{"compound": "Sc₂Zr₂Ti₃MnP₄", "space_group": "Cmm2", "method": "DFT (PBEsol)", "volume [A^3/atom]": 15.5}
{"compound": "Bi₂PoSe₂", "space_group": "R3m", "system": "atomically thin sheet, 1 layer", "method": "rVV10", "energy of cleavage [J/m²]": 0.51}
{"compound": "MnSe", "space_group": "I-4m2", "system": "Al substituting for Mn, 1 in 16", "method": "r2SCAN meta-GGA", "remark": "doubtful: the moment doesn't fit the electron count, so bands are partly filled on this k-mesh", "total magnetic moment per cell [Bohr magnetons]": 4.426, "highest spin moment of any atom [Bohr magnetons]": 4.369}
{"compound": "Ti₄SiC₂S", "space_group": "P-6m2", "system": "neutral missing S atom, 32-atom cell, from the pure elements", "method": "r2SCAN meta-GGA", "defect formation enthalpy ΔHf [eV]": 3.74}
{"compound": "Pt₃TeS₃Se₂", "space_group": "P3m1", "system": "neutral F interstitial, 36-atom cell, from the pure elements", "method": "HSE06+D3(BJ)", "remark": "doubtful: it includes the strain energy of another functional's geometry", "defect formation enthalpy ΔHf [eV]": -1.40}
{"compound": "Ba₃ZrCr₂O₉", "space_group": "P-3m1", "system": "neutral missing Ba atom (site 1 of 2), 30-atom cell", "method": "HISS", "total magnetic moment per cell [Bohr magnetons]": 6, "highest spin moment of any atom [Bohr magnetons]": 2.326}
{"compound": "Hf3P", "space_group": "I-4", "system": "(110) surface, 15.0 Å film", "method": "DFT (PBEsol)", "surface energy σ [J/m²]": 2.10}
{"compound": "Cu₂CdGeSe₄ (copper cadmium germanium selenide)", "space_group": "Pc", "system": "Li incorporated on the Cd sublattice, 1 in 4", "method": "r2SCAN+rVV10", "remark": "doubtful: it includes the strain energy of another functional's geometry", "ΔE_sub [eV]": -0.91}
{"compound": "SnP₂O₆F₂", "space_group": "P-3", "system": "Ge incorporated on the P sublattice, 1 in 6", "method": "TM", "total magnetic moment per cell [Bohr magnetons]": 1, "highest spin moment of any atom [Bohr magnetons]": 0.190}
{"compound": "A15 Nb₃Au", "system": "Ca incorporated on the Au sublattice, 1 in 8", "method": "DFT (PBEsol)", "ΔE_sub [eV]": 3.53}
{"compound": "CaInGaF₆", "space_group": "P312", "system": "neutral Li interstitial, 27-atom cell", "method": "HSE06 hybrid DFT", "calculated widest band gap in the vicinity of the Fermi level [eV]": 1.643, "calculated electronic gap between occupied and empty levels [eV]": 1.423, "total magnetic moment per cell [Bohr magnetons]": 1, "highest spin moment of any atom [Bohr magnetons]": 0.130}
{"compound": "ZnCrPO₅", "space_group": "P-1", "system": "neutral Li interstitial, 32-atom cell, from the pure elements", "method": "MS-B86bl", "remark": "doubtful: it includes the strain energy of another functional's geometry", "defect formation enthalpy ΔHf [eV]": -0.75}
{"compound": "TaNbWRu", "space_group": "F-43m", "system": "(110) face, 9.0 Å film", "method": "TASK", "calculated band gap [eV]": 0.00}
{"compound": "Sn₂SSe₃", "space_group": "P2/m", "method": "PET-OMAD-S+D3(BJ) (machine-learned potential)", "remark": "doubtful: it relaxed to a cell whose proportions differ from the given one's by over 8%", "volume [A^3/atom]": 22.8}
{"compound": "CaSn2Te3", "space_group": "P-3m1", "system": "(10-10) surface, 3.9 Å film", "method": "WC", "calculated smallest direct gap [eV]": 0.404}
{"compound": "CoPdNi₄", "space_group": "P3m1", "system": "(11-20) face, 7.6 Å film", "method": "AM05", "remark": "doubtful: it includes the strain energy of another functional's geometry", "surface energy σ [J/m²]": 2.66}